The (100) surface of Hf2Ni2Zn3 (C2/m) (4.1 Å film) was studied in DFT (LDA) (remark: doubtful: it includes the strain energy of another functional's geometry), where its surface energy equals 2.5 J/m2. Within HISS+SOC, the (100) surface of WNi3 (I4/mmm) (3.5 Å film) (remark: doubtful: it includes the strain energy of another functional's geometry) is found to have a surface energy of 2.9 J/m2.